compound  method  remark  activation barrier from the adsorbed reactant [eV]  energy of the transition state relative to the gas-phase reactant [eV]
loss of one H atom from adsorbed HCN to the Ru(101̄5) surface, leaving CN* and H*  optB88-vdW//rev-vdW-DF2  the same calculation in rev-vdW-DF2 missed its lab check  0.38  -2.12